| compound | symmetry | system | method | remark | result |
|---|---|---|---|---|---|
| Ti2ZrVGe2 | P-4m2 | - | RPA@r²SCAN | doubtful: it includes the strain energy of another functional's geometry | enthalpy of mixing ΔH_mix from the P4/nmm end members TiVGe and TiZrGe 31.14 meV atom⁻¹ |
| D019 WCo3 | P63/mmc | under biaxial strain of -3% in the (10-10) plane | BEEF-vdW | doubtful | strain energy E_s 38.18 meV atom⁻¹; average in-plane normal stress (+ tensile, − compressive) -17.78 GPa |